Formula  System  Theory  Remark  Initial mean ICOHP of intact Mo–Mo backbonds, surface Mo later bonded to 2 added Cl [eV]  Mean ICOHP per intact Mo–Mo back bond in the modified surface, surface Mo carrying 2 added Cl [eV]
Mo(110) surface carrying 14.3 adsorbed chlorine atoms per nm², with no termination before adsorption  0.84 nm² cell  r2SCAN+rVV10  a rebuilt layer, which a real surface needn't reach; from a provisional projection  -2.27  -2.06